Q: What does r2SCAN meta-GGA give for an O atom (bonded to 2 In and 2 Zn; 2.95 Å from the defect) at an O vacancy holding one H (charge +1; as H on metal; the missing O was bonded to 1 In and 2 Zn; nearest metals Zn at 1.7 Å, Zn at 1.9 Å, In at 2.2 Å, Zn at 3.3 Å and Zn at 3.5 Å) in amorphous In-Zn oxide (In:Zn = 1:1) (remark: not checked against measurements; a learned potential made the glass; without the cell's charged background, about 0.2 eV higher per unit of positive charge; with the core hole its sign may differ)?
A: The initial-state O 1s binding-energy shift (relative to its element's mean in the defect-free film) is 0.39 eV and the initial-state O 1s binding-energy shift (relative to the same atom without the defect) is 0.19 eV.

Q: What does r2SCAN on HSE06 geometries give for nitrogen substituting for oxygen complexed with titanium substituting for hafnium in ordered Hf0.5Zr0.5O2 [Pc] (polar orthorhombic phase, Hf and Zr in alternate (001) planes, charge 0, spin 1/2, on the O site with 2 Hf and 1 Zr at a mean 2.11 Å, about C1 symmetry, nucleus: Ti with 1 N at 1.94 Å and 6 O at 2.02 to 2.32 Å, part of the defect, 1.94 Å from the atom with the most spin) (remark: not checked against measurements; this charge is never the stable one)?
A: The quadrupole coupling eQVzz/h of ⁴⁷Ti is 32.4 MHz.

Task: estimate the harmonic transition-state theory on optB88-vdW//rev-vdW-DF2 result for SiH3Cl(ad) → SiH2Cl(ad) + H(ad) on Co/Si-terminated CoSi(100) precovered with PF3 at 4.3 × 10¹⁴ cm⁻² (A = 1.17 nm²) (remark: the same calculation in rev-vdW-DF2 missed its lab check on clean surfaces' barriers).
Answer: log10 of the backward rate constant in s⁻¹ (300 °C, per site at unit coverages) 11.0 and log10 of the reaction probability per collision from the gas (300 °C, if the layer doesn't block it) 0.0

Task: estimate the HSE06-D3(BJ)//r2SCAN+rVV10 with a CCSD(T) cluster correction result for the etch step (*Si)3Si(CH3) + HF(g) → (*Si)2SiF(CH3) + *SiH (HF breaking the Si-Si back bond) on (111)-oriented silicon in which every top surface atom carries one H atom (in-plane cell area of 1.15 nm²) (remark: r2SCAN+rVV10 missed its lab check on barriers; a lower path may exist).
Answer: activation barrier (from the adsorbed state) 2.36 eV, transition-state energy (relative to the separated reactants) 2.24 eV and reverse barrier 2.33 eV

Task: estimate the r2SCAN meta-GGA result for a free-standing 2.86 nm thick (001) film of Ru2Al3 [I4/mmm] (20 atomic layers, both faces Al-terminated and cut 1.26 Å above the next Ru layer, 300 K, current along [010], by projection on atomic spheres).
Answer: share of the ballistic conductance (layer 7 from the top, Ru) 11.8 %, share of the ballistic conductance (layer 8 from the top, Al) 0.6 %, share of the ballistic conductance (layer 9 from the top, Ru) 12.4 % and share of the ballistic conductance (layer 10 from the top, Al) 1.3 %

Q: What does RPBE on r2SCAN+rVV10 geometries give for one iridium atom on free-standing graphene with a six-atom hole (one ring) whose 6 rim atoms are replaced by oxygen (remark: the same calculation in r2SCAN+rVV10 missed its lab check)?
A: The energy relative to the free atom (at the transition state for passing through) is 0.13 eV and the energy relative to an adatom on the pristine sheet (at the transition state for passing through) is 0.78 eV.

Task: estimate the B3LYP-D4/C-PCM result for the second transition state in the aqueous cleavage of the Ga-O bond of Ga(OH)2(H2O)-OGa(OH)2(H2O) (a cluster model of Ga2O3) by NH3 (3 further explicit waters, etchant at 1 mol/L, a path on which the metal first binds the new group; at this point: Ga-O breaks).
Answer: magnitude of the imaginary frequency 78 cm-1

Q: What does r2SCAN meta-GGA give for an O atom (bonded to 1 In, 2 Ga and 1 Zn; 2.96 Å from the defect) at an O vacancy holding one H (charge -1; as H on metal; the missing O was bonded to 3 Ga; nearest metals Ga at 1.7 Å, Ga at 1.7 Å, Ga at 1.7 Å, Ga at 3.5 Å and Ga at 3.7 Å) in amorphous 1:4:1 indium-gallium-zinc oxide (remark: such values missed their lab check; a learned potential made the glass; metals trap two of the electrons, and in HSE06 such forms are almost never as stable as charge +1)?
A: The quadrupole coupling C_Q of ¹⁷O is 2.29 MHz and the field-gradient asymmetry η is 0.72.

Q: What does r2SCAN+rVV10 give for SiH2(NEt2)2 adsorbed on bare β-Ga2O3(010) (undissociated, 0.49 molecules/nm²) (remark: partly dissociated, with a bond stretched by over 18%; the surface is metastable, as it has a lower form; at best metastable, as a reacted form is lower in r2SCAN+rVV10)?
A: The shortest bond from adsorbate Si to surface O is 1.75 Å, the shortest bond from adsorbate N to surface Ga is 2.00 Å, the shortest bond from adsorbate H to surface Ga is 1.65 Å, the largest change in Si-N bond length on adsorption is 0.287 Å, the largest change in Si-H bond length on adsorption is 0.278 Å and the largest change in C-N bond length on adsorption is 0.046 Å.

Q: What does r2SCAN+rVV10//rev-vdW-DF2 give for the reaction 2 WOF4(g) + B2H6(g) → W(s) + WO2F2(g) + 2 BF3(g) + 3 H2(g) (remark: this method missed its lab check, putting depositions too far uphill)?
A: The electronic reaction energy is -2.81 eV, the reaction free energy with each gas at 1 bar (200 °C) is -4.85 eV, the reaction free energy with each gas at 1 bar (300 °C) is -5.21 eV and the reaction free energy with each gas at 1 bar (400 °C) is -5.58 eV.

Task: estimate the harmonic transition-state theory on RPBE//rev-vdW-DF2 result for cleavage of SiHCl3* into SiHCl2* + Cl* on a Mo3Si(110) slab terminated by Si and pre-covered by 3.7 PF3 per nm² (A = 1.35 nm²) (remark: a lower path, on which other bonds change too, may exist; the reactant is unbound in this method, so this means little).
Answer: log10 of the forward rate constant in s⁻¹ (200 °C) 1.4, log10 of the forward rate constant in s⁻¹ (300 °C) 3.3 and log10 of the forward rate constant in s⁻¹ (400 °C) 4.5

Q: What does harmonic transition-state theory on r2SCAN+rVV10//rev-vdW-DF2 give for the reaction IrCl(CO)3* → IrCl(CO)2* + CO* on Al/Ir-terminated IrAl(110) precovered with 5.9 Cl per nm² (1.02 nm² cell) (remark: the same calculation in rev-vdW-DF2 missed its lab check on clean surfaces' barriers; the layer rearranges into a higher form than its reference, and a lower one may exist; an adsorbed state may be short-lived; the surface itself rearranges; may be too fast, as any rise to the separated fragments isn't counted; further bonds break past the saddle)?
A: The log10 of the forward rate constant in s⁻¹ (200 °C) is 8.2, the log10 of the forward rate constant in s⁻¹ (300 °C) is 9.0 and the log10 of the forward rate constant in s⁻¹ (400 °C) is 9.6.

Q: What does HSE06 hybrid DFT give for an interstitial silver atom in rhombohedral molybdenum disulphide (remark: a lower state may be missing; a less sure level; may be too deep; less sure for a partly filled d or f shell; this method missed its lab check)?
A: The transition level above valence band (+1/0) is 1.20 eV and the transition level below conduction band (+1/0) is 0.10 eV.

Q: What does RPBE on r2SCAN geometries give for Pd migration by the vacancy mechanism in NbN [P-6m2] (on N's site, paired with a vacancy of N, rich limits set by the pure elements or spontaneous vacancies, ignoring other compounds) (remark: the same calculation in r2SCAN missed its lab check; an upper bound; diffusion in real samples may be far faster)?
A: The activation energy of diffusion with equilibrium vacancies (Nb-rich) is 4.09 eV and the activation energy of diffusion with equilibrium vacancies (N-rich) is 6.00 eV.

Task: estimate the ωB97M-V/SMD//B3LYP-D4 result for the first transition state of Si-O bond breaking in the wet etching of SiO2 by aqueous OH⁻ (cluster model Si(OH)3-OSi(OSiH3)3) (3 further explicit waters, etchant at 1 mol/L, associative path; at this point: Si-O forms and H transfer).
Answer: Si-O Wiberg bond order (bond to the leaving group) 0.58, intrinsic atomic orbital charge on the central Si 1.87 e, intrinsic atomic orbital charge on the leaving O -1.03 e and Si-O Wiberg bond order (forming bond) 0.30

Q: What does r2SCAN ΔSCF on r2SCAN+rVV10 geometries give for an O atom (bonded to O, and to Ge of the surface; one of 2 alike) of intact adsorbed O2 on clean Ge(100)-p(2×2) with buckled dimers (surface coverage 0.78 nm⁻²) (remark: not checked against measurements; at best metastable, as a reacted form is lower)?
A: The initial-state part of the O 1s shift (relative to O bonded to 2 H in gaseous H2O) is 0.86 eV.

Q: What does r2SCAN-D4/SMD//B3LYP-D4 give for the aqueous oxidation of the Si-Si bond of Si(SiH3)F2-SiH3 (a cluster model of silicon) by H2O2 (2 further explicit waters, etchant at 1 mol/L, multistep oxidation) (remark: this method missed its lab check)?
A: The Gibbs energy barrier at 25 °C (largest rise from the reactants or any minimum reached first) is 40.6 kJ/mol and the log10 of the Eyring rate per bond in s⁻¹ (25 °C, 1 mol/L of etchant) is 5.7.

Q: What does LAK with a full core hole on r2SCAN geometries give for an O atom (neighbours Ga at 1.86 Å (which has 4 O), Ga at 1.91 Å (5 O), Zn at 1.94 Å (4 O)) in a-Ga-Zn-O (cation ratio Ga:Zn = 1:2) (defect-free, melt-quenched sample 6, broadened by 1 eV, energy scale aligned to the experimental peak of ZnO) (remark: not checked against measurements; a learned potential made the glass)?
A: The peak cross-section of the O K-edge absorption (1st of 2 peaks) is 1.17 Mb and the peak cross-section of the O K-edge absorption (2nd of 2 peaks) is 0.95 Mb.

Q: What does r2SCAN with half a core hole give for an O atom (neighbours Ga at 1.82 Å (which has 4 O), In at 2.13 Å (5 O), Zn at 2.21 Å (5 O), In at 2.45 Å (6 O)) in amorphous 2:1:1 indium-gallium-zinc oxide (defect-free, melt-quenched sample 5, broadened by 1 eV, energy scale aligned to the experimental peak of ZnO) (remark: not checked against measurements; a learned potential made the glass)?
A: The peak cross-section of the O K-edge absorption (1st of 3 peaks) is 0.82 Mb, the peak cross-section of the O K-edge absorption (2nd of 3 peaks) is 0.93 Mb and the peak cross-section of the O K-edge absorption (3rd of 3 peaks) is 1.01 Mb.

Q: What does RPBE//rev-vdW-DF2 give for the reaction Ir(EtCp)(chd)* → Ir(cyclo[C(CHCH3)CHCHCHCH])(chd)* + H* on Ir(211) precovered with 7.7 CO per nm² (1.82 nm² cell, chd: 1,3-cyclohexadiene) (remark: the barrier may be far too high, as the path may not begin at the reactant's lowest pose; the clean surface's value is doubtful; it binds differently on the clean surface)?
A: The energy of the transition state less that on the clean surface, both relative to the gas is 6.49 eV.

Task: estimate the ωB97X-D3(BJ) result for the reactant complex of the gas-phase protolysis MoO2(acac)2 + (CH3)3CNH2 → MoO2((CH3)3CNH)(acac) + Hacac (singlet; Hacac: acetylacetone (enol), acac: acetylacetonate).
Answer: H-O distance (bond that the reaction forms) 1.86 Å and H-O Mayer bond order (bond that the reaction forms) 0.08

Q: What does PBEsol (partly with r2SCAN force constants) + T-matrix and Boltzmann transport give for oxygen substituting for tellurium in cubic zinc telluride (charge q = 0, with off-site relaxation of O, n_def = 1×10²⁰ cm⁻³) (remark: the same calculation in r2SCAN missed its lab check)?
A: The lattice thermal conductivity at 300 K (free paths limited by boundaries to 20 nm) is 2.13 W/(m K), the lattice thermal conductivity at 300 K (free paths limited by boundaries to 100 nm) is 3.65 W/(m K) and the lattice thermal conductivity at 300 K (free paths limited by boundaries to 1000 nm) is 5.68 W/(m K).

Q: What does LAK on r2SCAN geometries give for a Ga atom (bonded to 5 O at 1.88 to 2.05 Å) in amorphous In-Ga oxide (In:Ga = 1:5) (defect-free, quenched sample 3) (remark: such values missed their lab check; a learned potential made the glass; the sign means little, as η is near 1)?
A: The quadrupole coupling C_Q of ⁷¹Ga is 22.5 MHz.

Task: estimate the PBEsol on HSE06 geometries result for boron substituting for gallium complexed with an interstitial fluorine atom in wurtzite gallium nitride [P63mc] (charge 0, spin 1/2, about Cs symmetry, nucleus: Ga with 4 N at 1.92 to 1.95 Å, 1.92 Å from the atom with the most spin) (remark: the isotropic part lacks core polarization).
Answer: isotropic ⁶⁹Ga hyperfine coupling a -28.9 MHz and axial ⁶⁹Ga hyperfine coupling b (A∥ = a + 2b) 2.44 MHz

Q: What does r2SCAN on r2SCAN+rVV10 geometries give for a surface O atom (bonded to 2 Hf, and to Si of the adsorbate; 1.2 Å below the adsorbate-free surface's top heavy atom) beside reacted Si2Cl6 (split into Cl4Si2 (on O) and 2 × Cl (on Hf)) on hydroxylated monoclinic HfO2(-111), with 2.3 terminal OH, 2.3 bridging OH and 2.3 H2O per nm² (coverage 0.76 per nm²) (remark: other products may be lower)?
A: The Bader charge of O (ground state) is -1.52 e and the Bader charge of O (with the core hole, counting its charge) is -0.90 e.

Q: What does r2SCAN on r2SCAN+rVV10 geometries give for a substrate-free HfO2 film with a thickness of 6 cation layers, cut parallel to the (100) plane of the polar Pca21 crystal (polar axis c, 1×2 cell, bare, doped with 1 Al for Hf and 1 F for O per 51 Å² cell, dopants in the middle layers) (remark: not checked against measurements; the doped film is only metastable; includes a rearrangement of a face)?
A: The solution energy (taking up corundum and HF and giving off monoclinic HfO2 and H2O) is -0.217 eV per Al and the magnitude of the change on doping in the vacuum-level step is 0.16 eV.

Q: What does HSE06 ΔSCF give for an O atom (bonded to 1 N at 1.26 Å and 1 Zn at 1.96 Å with an angle of 110°; bonded to the added N; 0.5 Å into the amorphous InGa3Zn2O8 from the interface) at an O vacancy with added N (charge +4; spin moment 1 μB; 0.3 Å into the amorphous HfO2 from the interface) in a stack of HfO2 on InGa3Zn2O8 (both amorphous) (remark: atoms' shifts narrowly missed their lab check; one small model of the interface; the mean of any spin-split line; includes a wider rearrangement of the stack; atoms move off their sites)?
A: The core-level O 1s binding-energy shift (relative to the same atom without the defect) is 2.81 eV.

Q: What does rev-vdW-DF2 give for splitting of HCOOH* into HCO* and OH* on the (0001) face of ruthenium with preadsorbed oxygen at 9.8 × 10¹⁴ cm⁻² (A = 1.02 nm²) (remark: this method missed its lab check on clean surfaces' barriers; the barrier may be too high, as the path starts above the reactants' lowest state; the layer rearranges into a higher form than its reference, and a lower one may exist)?
A: The activation barrier from the adsorbed reactant is 0.86 eV, the reverse activation barrier from the separately adsorbed products is 0.35 eV and the energy of the transition state less that on the clean surface, both relative to the gas is 0.52 eV.

Task: estimate the harmonic transition-state theory on r2SCAN+rVV10//rev-vdW-DF2 result for the reaction PH* → H* + P* on Al/Cu-terminated η2-CuAl(001) (axes b < c < a) (remark: the same calculation in rev-vdW-DF2 missed its lab check on barriers).
Answer: log10 of the forward rate constant in s⁻¹ (200 °C) 8.4, log10 of the forward rate constant in s⁻¹ (300 °C) 9.2, log10 of the forward rate constant in s⁻¹ (400 °C) 9.8 and log10 of the backward rate constant in s⁻¹ (300 °C, per site at unit coverages) 4.9

Q: What does DFT (PBEsol) give for interstitial C in Au [Fm-3m] (in the lowest form on its migration path) (remark: this method missed its lab check)?
A: The isotropic principal value of the elastic dipole (positive if it expands the crystal) is 13.6 eV.

Task: estimate the r2SCAN meta-GGA result for an added Sn atom in pentatitanium trisilicide [P63/mcm] (having replaced one Si by kick-out, that Si pushed off its site).
Answer: magnetic moment of Sn 0 μB, relaxation volume 22.2 Å³, shortest Sn-Ti distance 2.69 Å and shortest Sn-Si distance 3.02 Å

Task: estimate the r2SCAN+rVV10//rev-vdW-DF2 result for the Si-terminated HfSi(210) slab with SiCl2 adsorbed (bulk axes b < c < a) (remark: the same calculation in rev-vdW-DF2 missed its lab check on binding energies).
Answer: harmonic free energy of adsorption at 10 Pa (200 °C) -1.55 eV, harmonic free energy of adsorption at 10 Pa (300 °C) -1.29 eV and harmonic free energy of adsorption at 10 Pa (400 °C) -1.04 eV